{"compound": "α-quartz SiO2(10-10) with 7.6 vicinal silanols per nm²", "system": "ordered monolayer of the silanetriol C10H7F17O3Si (O-H* + R-Si(OH)3 → O-Si(OH)2R* + H2O, R = 1H,1H,2H,2H-perfluorodecyl), 3.82 molecules per nm², 1 per cell", "method": "optB88-vdW on rev-vdW-DF2 geometries", "remark": "not checked against measurements; the silanes aren't cross-linked", "reaction energy per molecule relative to the uncoated surface and gas-phase molecules (negative = favorable) [eV]": -1.72}
{"compound": "reaction Ru(CH2CHCHCH2)(PhEt)* → Ru(cyclo[C(CH2CH2)CHCHCHCHCH])(CH2CHCHCH2)* + H* on Ru(10-15) precovered with 5.9 NH per nm²", "system": "1.69 nm² cell, PhEt: ethylbenzene", "method": "optB88-vdW//rev-vdW-DF2", "remark": "the same calculation in rev-vdW-DF2 missed its lab check on clean surfaces' barriers; the layer rearranges into a higher form than its reference, and a lower one may exist; the barrier may be far too high, as the path may not begin at the reactant's lowest pose; the search may have missed a lower arrangement of the layer", "transition-state energy relative to the adsorbed reactant [eV]": 1.13}
{"compound": "rutile SnO2", "space_group": "P42/mnm", "system": "N on O's site, net spin 1 μB at charge +4 and 2 μB at charge +3, in a metastable form at charge +3", "method": "DD-r²SCAN", "remark": "it has rearranged away from the named sites; the same atoms are lower as another defect; one charge is never the lowest (negative U); from an extrapolated curve; such values missed their lab check", "E(q = +3, R_eq of q = +4) − E(q = +3, R_eq of q = +3) [eV]": 0.78, "HR factor, q = +3, starting at the q = +4 geometry": 26}
{"compound": "m-HfO2", "system": "P_O, threefold-coordinated O site, charge state +1, P relaxed off-site into an interstitial–vacancy-like configuration, free-carrier scattering neglected, defect concentration 1×10²⁰ cm⁻³", "method": "HSE06 (partly with r²SCAN force constants) + T-matrix and Boltzmann transport", "remark": "the same calculation in r2SCAN missed its lab check on dopants that give free carriers; the defect's scattering is probably a little low; the host's anharmonic force constants fit less well than usual", "average phonon-defect scattering rate at 1.5 THz [ns⁻¹]": 7.7, "average phonon-defect scattering rate at 2 THz [ns⁻¹]": 32, "average phonon-defect scattering rate at 3 THz [ns⁻¹]": 75, "average phonon-defect scattering rate at 4 THz [ns⁻¹]": 88, "average phonon-defect scattering rate at 6 THz [ns⁻¹]": 130, "average phonon-defect scattering rate at 8 THz [ns⁻¹]": 120}
{"compound": "N2O(ads) → N2(ads) + O(ads) on Rh(111) with 1.3 nm⁻² of preadsorbed hexafluoroacetylacetonate", "system": "1.57 nm² cell, hfac: hexafluoroacetylacetonate", "method": "harmonic transition-state theory on optB88-vdW//rev-vdW-DF2", "remark": "the same calculation in rev-vdW-DF2 missed its lab check on clean surfaces' barriers", "lg(k_fwd/s⁻¹) at 200 °C": 12.5, "lg(k_fwd/s⁻¹) at 300 °C": 12.6, "lg(k_fwd/s⁻¹) at 400 °C": 12.7, "log10 k_b (s⁻¹ per site, unit coverages) at 300 °C": -11.3, "log10(s_r) at 300 °C, with s_r the reactive sticking coefficient without blocking by the layer": 0.0}
{"compound": "glassy Ga2O3", "system": "O atom (bonded to 3 Ga; 2.57 Å from the defect) at an O vacancy (charge +2; the missing O was bonded to 3 Ga; nearest metals Ga at 2.3 Å, Ga at 2.3 Å, Ga at 2.5 Å, Ga at 3.1 Å and Ga at 3.1 Å)", "method": "r²SCAN", "remark": "such values missed their lab check; a learned potential made the glass", "nuclear quadrupole coupling constant C_Q of ¹⁷O [MHz]": 6.23, "asymmetry parameter η of the electric field gradient tensor": 0.17}
{"compound": "hydroxylated α-Al2O3(0001) surface with 15.3 bridging OH groups per nm²", "system": "band of the skeletal bend at C bonded to O and Ru (mixed with the skeletal bend at C bonded to three C and Ru; skeletal bend at Ru bonded to six C and O; the 3rd highest in wavenumber of 3 such; one mode per cell) at the reacting site after the step Ru(dmbd)(CO)3 → Ru(dmbd)(CO)2* + CO (dmbd = 2,3-dimethylbutadiene), simulation cell of 1.4 nm²", "method": "r²SCAN+rVV10", "remark": "the product may have lower forms; less sure, as it couples to atoms that were held", "contribution of the assigned motion to the band [%]": 22}
{"compound": "beta-Si3N4", "space_group": "P63/m", "system": "interstitial Ag, charge 0, spin 1/2, about C3h symmetry", "method": "DD-PBE0 on HSE06 geometries", "total spin population on the Ag atoms [electrons]": 0.43, "total spin population on the N atoms [electrons]": 0.46, "total spin population on the Si atoms [electrons]": 0.11}
{"compound": "bare (110) surface of GaAs", "system": "etch step *GaCl2 + Cl2(g) → *GaCl2-Cl + Cl (on 1 As), where Cl is shared with Ga (Cl2 splitting its Cl-Cl bond; once the site has reacted with 2 Cl2), in-plane cell area of 1.35 nm²", "method": "r²SCAN+rVV10", "remark": "the molecule first splits at other atoms; the saddle covers only a later part of the step; so low a frequency is only rough", "transition-state imaginary frequency ν‡ (lower limit) [cm-1]": 70}
{"compound": "amorphous InGaZnO4 (cooled at 3 K/ps)", "system": "O atom (bonded to 2 In and 2 Ga; 3.26 Å from the defect) at interstitial H (charge +1; as a hydroxyl; nearest metals Ga at 2.4 Å, Zn at 2.5 Å, In at 2.9 Å, Zn at 3.0 Å and Ga at 3.3 Å)", "method": "HSE06 on r²SCAN geometries", "remark": "such values missed their lab check; a learned potential made the glass; the sign means little, as η is near 1", "nuclear quadrupole coupling constant C_Q of ¹⁷O [MHz]": 2.49}
{"compound": "MoP", "space_group": "P-6m2", "system": "Os on Mo's site, rich limits set by the pure elements or spontaneous vacancies, ignoring other compounds", "method": "RPBE on r²SCAN geometries", "remark": "not checked against measurements", "solution energy of Os under Mo-rich conditions, relative to bulk Os [eV]": 1.49, "solution energy of Os under P-rich conditions, relative to bulk Os [eV]": 0.23}
{"compound": "cubic Sc2O3", "space_group": "Ia-3", "system": "As migration by the interstitial mechanism, path: the lowest for long-range travel, charge -1", "method": "GGA-PBEsol", "remark": "not checked against measurements", "activation energy for migration [eV]": 1.14, "migration volume (positive if pressure raises the barrier) [Å3]": 3.8, "dE_m/dε for in-plane biaxial strain, (001) plane (ε > 0 in tension, min. over orientations) [meV/%]": -199, "dE_m/dε for in-plane biaxial strain, (001) plane (ε > 0 in tension, max. over orientations) [meV/%]": 42, "min. dE_m/dε over orientations (uniaxial stress ∥ [110], tensile ε > 0) [meV/%]": -108, "highest change in migration barrier per unit tensile strain over all orientations, uniaxial stress along [110] [meV/%]": 52}